Calculated properties

Q: What does MS-PBEl give for TiRhP (P-62m) (remark: doubtful: it includes the strain energy of another functional's geometry)?
A: The heat of formation is -1.13 eV atom⁻¹.

Q: What does r2SCAN give for MnRuP4 (P2/m, monoclinic)?
A: The heat of formation is -0.52 eV atom⁻¹.

Q: What does PBEsol give for Pb3Mg2Se2Te3 (Immm, orthorhombic)?
A: The heat of formation is -0.62 eV atom⁻¹.

Q: What does LDA give for Fe3Ni4 (Immm, orthorhombic) (remark: doubtful: it includes the strain energy of another functional's geometry)?
A: The heat of formation is 0.00 eV atom⁻¹.

Task: estimate the r2SCAN result for Zr8MoWGe6 (I-42m, tetragonal).
Answer: heat of formation -0.74 eV atom⁻¹

Q: What does HSE06 give for BaMg2Bi2 (I4/mmm, tetragonal)?
A: The heat of formation is -0.75 eV atom⁻¹.

Task: estimate the r2SCAN result for NaAgGaAlO4 (I-4, tetragonal).
Answer: heat of formation -2.10 eV atom⁻¹

Task: estimate the PBEsol result for VMnRuCo (F-43m).
Answer: heat of formation -0.07 eV atom⁻¹

Q: What does HSE06 give for ZnInPO (Pmc2_1, orthorhombic) (remark: doubtful: it includes the strain energy of another functional's geometry)?
A: The heat of formation is -0.77 eV atom⁻¹.

Q: What does BEEF-vdW give for Ti2RuCoSi2 (Pmn21) (remark: doubtful: it includes the strain energy of another functional's geometry)?
A: The heat of formation is -0.76 eV atom⁻¹.

Task: estimate the LDA result for CaMgGa2 (Fm-3m) (remark: doubtful: it includes the strain energy of another functional's geometry).
Answer: heat of formation -0.39 eV atom⁻¹

Q: What does rVV10 give for a sheet of In2GaTeSe2 (Cm, monoclinic) (1 layer)?
A: The heat of formation is -0.34 eV atom⁻¹.

Task: estimate the SevenNet-l3i5 (machine-learned potential) result for VCr4Al (P4/mmm).
Answer: heat of formation -0.07 eV atom⁻¹

Task: estimate the MACE-MPA-0 (machine-learned potential) result for Ta5MoSi8 (Amm2, orthorhombic).
Answer: heat of formation -0.35 eV atom⁻¹

Q: What does WC give for Hf3Zr2TaN6 (P3m1) (remark: doubtful: it includes the strain energy of another functional's geometry)?
A: The heat of formation is -1.75 eV atom⁻¹.

Task: estimate the HSE06 result for La3Fe2N3P2 (I4/mmm, tetragonal) (remark: doubtful: it includes the strain energy of another functional's geometry).
Answer: heat of formation -1.03 eV atom⁻¹